{"compound": "Ba3CdSb2O9", "space_group": "P-3m1, No. 164", "method": "r2SCAN shifted to the HSE06 gap", "computed offset of the absorption onset above the band gap [eV]": 0.64, "threshold energy for direct absorption of 10 per micrometer [eV]": 4.91, "589 nm absorption coefficient due to k-conserving transitions [per μm]": 0.18, "ideal solar conversion efficiency of a 0.5 micron thick PV cell without phonon-assisted absorption [%]": 12.0}
{"compound": "LiNbI6", "space_group": "C2/m", "method": "r2SCAN+rVV10 shifted to the HSE06 gap", "computed offset of the absorption onset above the band gap [eV]": 0.08, "threshold energy for direct absorption of 10 per micrometer [eV]": 1.35, "589 nm absorption coefficient due to k-conserving transitions [per μm]": 37, "ideal solar conversion efficiency of a 0.5 micron thick PV cell without phonon-assisted absorption [%]": 29.5}
{"compound": "LiAgO", "space_group": "I4/mmm, No. 139", "method": "r2SCAN shifted to the HSE06 gap", "computed offset of the absorption onset above the band gap [eV]": 0.99, "threshold energy for direct absorption of 10 per micrometer [eV]": 3.86, "589 nm absorption coefficient due to k-conserving transitions [per μm]": 0.00, "ideal solar conversion efficiency of a 0.5 micron thick PV cell without phonon-assisted absorption [%]": 1.7}
{"compound": "K4Au2BiAs", "space_group": "Amm2, No. 38", "method": "r2SCAN+rVV10 shifted to the HSE06 gap", "computed offset of the absorption onset above the band gap [eV]": 0.39, "threshold energy for direct absorption of 10 per micrometer [eV]": 2.32, "589 nm absorption coefficient due to k-conserving transitions [per μm]": 2.6, "ideal solar conversion efficiency of a 0.5 micron thick PV cell without phonon-assisted absorption [%]": 21.1}
{"compound": "CsRbAgAs", "space_group": "P2_1/m, No. 11", "method": "r2SCAN+rVV10 shifted to the HSE06 gap", "computed offset of the absorption onset above the band gap [eV]": 0.21, "threshold energy for direct absorption of 10 per micrometer [eV]": 2.43, "589 nm absorption coefficient due to k-conserving transitions [per μm]": 1.4, "ideal solar conversion efficiency of a 0.5 micron thick PV cell without phonon-assisted absorption [%]": 22.1}
{"compound": "Ba3Bi2RuO9", "space_group": "P-1, No. 2", "method": "r2SCAN shifted to the HSE06 gap", "computed offset of the absorption onset above the band gap [eV]": 0.14, "threshold energy for direct absorption of 10 per micrometer [eV]": 2.00, "589 nm absorption coefficient due to k-conserving transitions [per μm]": 11, "ideal solar conversion efficiency of a 0.5 micron thick PV cell without phonon-assisted absorption [%]": 28.6}
{"compound": "Ba2SnSe2S2", "space_group": "P2_1/m, No. 11", "method": "r2SCAN+rVV10 shifted to the HSE06 gap", "computed offset of the absorption onset above the band gap [eV]": 0.10, "threshold energy for direct absorption of 10 per micrometer [eV]": 3.58, "589 nm absorption coefficient due to k-conserving transitions [per μm]": 0.00, "ideal solar conversion efficiency of a 0.5 micron thick PV cell without phonon-assisted absorption [%]": 8.1}
{"compound": "RbTl2PaSe4", "space_group": "P2/m, No. 10", "method": "r2SCAN+rVV10 shifted to the HSE06 gap", "computed offset of the absorption onset above the band gap [eV]": 0.80, "threshold energy for direct absorption of 10 per micrometer [eV]": 2.69, "589 nm absorption coefficient due to k-conserving transitions [per μm]": 1.3, "ideal solar conversion efficiency of a 0.5 micron thick PV cell without phonon-assisted absorption [%]": 12.7}